DFT results

We ran r2SCAN+D4 on ordered Rb$_{0.5}$K$_{0.5}$Ba$_{2}$BiO$_{5}$ (C2/m, #12) (remark: doubtful) and found that its hole mass (harmonic mean over directions) is 1.848 m_e. When ordered Ca$_{3}$Ga$_{0.5}$Al$_{0.5}$ (I4/mmm, #139) is calculated with r2SCAN, the lattice constant a is 5.316 Å, the lattice constant c is 19.10 Å, the density is 2.074 g/cm³, the mean distance to the nearest neighbour is 3.340 Å and the shortest distance between two atoms is 3.200 Å.